Calculations on NiCu2Zn (space group Pmm2) with r²SCAN yield an elastic stiffness constant C44 of 99.4 GPa, an elastic stiffness constant C55 of 36.9 GPa and an elastic stiffness constant C66 of 103 GPa.

With r²SCAN, we obtain for VMnNiIr (space group Pmmm, No. 47) a density of states at the Fermi level with spin-orbit coupling of 0.77 per eV per atom and a cohesive energy including spin-orbit coupling of 5.09 eV/atom.

With r²SCAN, we obtain for Y₂AgAu (space group Fm3̄m, No. 225) a plasma frequency of 4.49 eV, a root-mean-square Fermi velocity of 5.86 ×10⁵ m/s and a ρ·λ of 14.7 ×10⁻¹⁶ Ω m².

Calculations on Tc₃P (space group I4̄2m, No. 121) with r²SCAN yield an EFG tensor eigenvalue Vzz for P of 3.61 ×10²¹ V/m² and an EFG asymmetry parameter η at the P site of 0.91.

With r²SCAN, we obtain for Zr₃AuP (space group Cmcm, No. 63) an EFG tensor eigenvalue Vzz for P of -0.69 ×10²¹ V/m² and an EFG asymmetry parameter η at the P site of 0.42.

With r2SCAN+rVV10, we obtain for ScBr₂Cl (space group C2/m, No. 12) a NN Sc–Cl separation of 2.49 Å and a NN Sc–Br separation of 2.64 Å.

With r²SCAN, we obtain for Yb2(C2O4)(HPO3)2·4H2O (space group P-1) a B/G ratio of 1.90, a vl of 4.86 km s⁻¹, a transverse speed of sound of 2.70 km s⁻¹, a mean sound velocity vm of 3.01 km s⁻¹, a Debye temperature (ΘD) of 415 K and a minimum lattice thermal conductivity κ_min of 1.2 W/m-K.

Calculations on C₁₂H₁₁ClFeO (space group P2₁, No. 4) with HSE yield a calculated minimum direct band gap of 3.96 eV and a calculated fundamental gap including spin–orbit effects of 3.91 eV.

Calculations on MgPd₂In₃ (space group Cmcm, No. 63) with r²SCAN yield a Bader volume averaged over Mg sites of 6.5 Å^3, a Bader volume averaged over Pd sites of 23.0 Å^3 and a Bader volume averaged over In sites of 24.0 Å^3.

Calculations on C₆H₁₈Cl₂CoN₁₈O₄ (space group P1, No. 1) with r2SCAN+rVV10 yield a number of 2p electrons per nitrogen atom in filled states of 3.3, a DOS-weighted average of E − E_VBM over occupied N 2p states of -6.60 eV, a number of 1s electrons per hydrogen atom in filled states of 0.5, a DOS-weighted average of E − E_VBM over occupied H 1s states of -8.84 eV, a number of 3p electrons per chlorine atom in filled states of 3.5 and a DOS-weighted average of E − E_VBM over occupied Cl 3p states of -4.27 eV.

With r2SCAN+U, we obtain for NiPt₂O₆ (space group P3̄1m, No. 162) an EFG tensor eigenvalue Vzz for Ni of -0.76 ×10²¹ V/m², an EFG asymmetry parameter η at the Ni site of 0.00, an unsigned quadrupole coupling constant (QCC) of Ni of 2.98 MHz, a highest ν_NQR(Ni) of 1.49 MHz, an EFG tensor eigenvalue Vzz for O of -10.1 ×10²¹ V/m² and an EFG asymmetry parameter η at the O site of 0.28.

Calculations on Mg₅Al₂Sn (space group I4/mcm, No. 140) with r²SCAN yield an interband contribution to ε2 at 0.5 eV of 103, an interband contribution to ε2 at 0.75 eV of 81, an interband contribution to ε2 at 1 eV of 62, an interband contribution to ε2 at 1.25 eV of 48, an interband contribution to ε2 at 1.5 eV of 35 and an interband contribution to ε2 at 2 eV of 23.

With r2SCAN+SOC, we obtain for NaLi₆BiO₆ (space group R3̄m, No. 166) a valence-band spin-splitting energy of 0.00 meV, an α (VB spin splitting) of 0.00 eV Å, a CB spin splitting of 0.00 meV and a coefficient α of the linear-in-k spin splitting in the conduction band of 0.00 eV Å.

With r²SCAN, we obtain for Cu₅Au₆In (space group P2/m, No. 10) an intensity reflection coefficient at 450 nm of 48 %, an intensity reflection coefficient at 550 nm of 63 %, an intensity reflection coefficient at 633 nm of 80 % and an intensity reflection coefficient at 650 nm of 83 %.

With r²SCAN, we obtain for KIrTeO₆ (space group Imma, No. 74) a NN Ir–O separation of 1.90 Å, a NN Te–O separation of 1.92 Å and a NN K–O separation of 3.00 Å.

Calculations on RbVSbI6 (space group P312) with r2SCAN+U+rVV10 shifted to the HSE06 gap yield a direct absorption edge (α = 1 μm⁻¹) of 2.86 eV, a calculated absorption edge offset above Eg of 0.12 eV, a direct absorption edge (α = 10 μm⁻¹) of 3.02 eV, an α_direct at λ = 589 nm of 0.00 per μm and a photovoltaic efficiency limit of a 0.5 μm film from direct optical transitions of 6.0 %.

With r²SCAN, we obtain for FeGeOTe (space group P2₁2₁2₁, No. 19) an EFG tensor eigenvalue Vzz for O of -6.28 ×10²¹ V/m², an EFG asymmetry parameter η at the O site of 0.98, an unsigned quadrupole coupling constant (QCC) of O of 3.89 MHz, a highest ν_NQR(O) of 1.03 MHz, an EFG tensor eigenvalue Vzz for Te of 24.1 ×10²¹ V/m² and an EFG asymmetry parameter η at the Te site of 0.36.

With r²SCAN, we obtain for CsKAgF₆ (space group C2, No. 5) an energy above hull (E_hull) of 56 meV atom⁻¹, a cohesive energy of 3.04 eV/atom and a density ρ of 3.22 g cm⁻³.

With r2SCAN+rVV10, we obtain for HfTaSe₄ (space group P2/m, No. 10) an absorption cross section per unit volume of a small sphere in water from 400 to 700 nm of 20 μm²/μm³ and an absorption cross section per unit volume of a small sphere in water from 700 to 1350 nm of 6.7 μm²/μm³.

With r2SCAN+rVV10, we obtain for Ca₃In₅Br₁₂ (space group P6̄2m, No. 189) an intensity reflection coefficient at 450 nm of 17 %, an intensity reflection coefficient at 550 nm of 15 %, an intensity reflection coefficient at 633 nm of 14 % and an intensity reflection coefficient at 650 nm of 13 %.

With r²SCAN, we obtain for Pt2Zn3 (space group Fdd2) an unscreened Drude ħω_p of 5.31 eV, a lowest unscreened intraband plasma energy over electric-field directions of 4.84 eV, a lowest plasmon energy of 13.67 eV, a Q_LSP (−ε′/ε″) at 633 nm of 0.24, an opaque-surface solar absorptance α_sol of 39 % and a fraction of daylight transmitted by a 10-nm-thick film of 32 %.

With r2SCAN+rVV10 shifted to the HSE06 gap, we obtain for Cs₃As₂Br₆Cl₃ (space group P3̄m1, No. 164) a n(0) of 2.16, a high-frequency dielectric constant of 4.66, a real refractive index (589 nm) of 2.33, a birefringence in the long-wavelength limit of 0.019, a Δn(589 nm) of 0.015 and a direct absorption edge (α = 1 μm⁻¹) of 2.76 eV.

With r²SCAN, we obtain for BaEuCu₂Te₂F₂ (space group P4mm, No. 99) a magnitude of ms(Eu) with SOC of 6.74 μB.

Calculations on VPd₁₄Zn (space group P4/mmm, No. 123) with r²SCAN yield a density of states at the Fermi level of 1.08 per eV per atom.